| compound | symmetry | case | functional | remark | result |
|---|---|---|---|---|---|
| Si | Fd-3m | periodically ordered alloy containing 1 Se_Si per 16 Si lattice sites, charge-neutral Si15Se cell with R3m symmetry, under [111] uniaxial tensile stress, remaining stresses zero | r2SCAN meta-GGA | the cell distorts with no load, and only one orientation of that was followed; a metastable form, as the cell has a lower one with no load | length of the most stretched Si–Si bond at 12.5% tensile strain 2.635 Å; length of the most stretched Si–Si bond at 15% tensile strain 2.724 Å; length of the most stretched Si–Si bond at 16.3% tensile strain 2.792 Å; length of the most stretched Si–Si bond at 17.5% tensile strain 2.863 Å; length of the most stretched Si–Si bond at 18.1% tensile strain 2.914 Å; length of the most stretched Si–Si bond at 18.8% tensile strain 2.973 Å |
| VSi2 | P6222 | C40 structure, in shear on (0001) along [01-10], other stresses relaxed | r2SCAN meta-GGA | - | separation of the neighboring silicon atoms pulled apart most when sheared to 0% strain 2.464 Å; separation of the neighboring silicon atoms pulled apart most when sheared to 1.4% strain 2.473 Å; separation of the neighboring silicon atoms pulled apart most when sheared to 3.5% strain 2.486 Å; separation of the neighboring silicon atoms pulled apart most when sheared to 7% strain 2.513 Å; separation of the neighboring silicon atoms pulled apart most when sheared to 10.5% strain 2.543 Å; separation of the neighboring silicon atoms pulled apart most when sheared to 14% strain 2.581 Å |